First-principles data

At the r2SCAN level, the gold bismuth antimonide Au2BiSb3 (R-3, No. 148) shows a net spin moment of 0.00 μ_B/atom.
At the r2SCAN+rVV10 level, MgTi4Co5 (R-3m) shows a net spin moment of 0.30 μ_B/atom.
According to r2SCAN, the Pd-In compound Pd7In (Fm-3m, No. 225) has a net spin moment of 0.00 μ_B/atom.
At the r2SCAN+rVV10 level, the calcium magnesium telluride Ca3MgTe4 (P4/mmm, No. 123) shows a net spin moment of 0.00 μ_B/atom.